Calculated properties

1. Ca4Cd3Ag (space group Im-3m, cubic): LDA (remark: doubtful: it includes the strain energy of another functional's geometry) energy of mixing from CaAg and CaCd in the Pm-3m structure 14.19 meV/atom